{"formula": "rhombohedral AgSn2Sb", "sg": "R-3m", "case": "under biaxial strain of -0.5% in the (0001) plane", "xc": "PBEsol", "density of electronic states g(E) within roughly 0.2 eV on either side of the Fermi level [states/eV per atom]": 0.427, "mean Fermi speed [10⁵ m/s]": 9.534, "strain energy [meV/atom]": 0.144, "half-trace of the in-plane stress tensor (compression negative) [GPa]": -0.162}
{"formula": "monoclinic C6H7N3O3", "sg": "P2_1/c", "case": "under biaxial strain of -0.8% in the (001) plane", "xc": "HSE06+D3(BJ)", "remark": "doubtful", "hole conductivity effective mass (directional harmonic mean) [m_e]": 5.292}
{"formula": "tetragonal Cr2NiAg", "sg": "P4/mmm", "case": "constrained to the Cr2NiCu lattice", "xc": "HSE03", "theoretical band gap [eV]": 0.00}
{"formula": "cubic Zr4Ni5Ag3Sn4", "sg": "P-43m", "xc": "r²SCAN", "density ρ [g/cm³]": 8.925, "mean distance to the closest neighbouring atom [Å]": 2.752, "a [Å]": 6.472, "mean distance d_avg of the 8 nearest atoms from the Ni site [Å]": 2.786}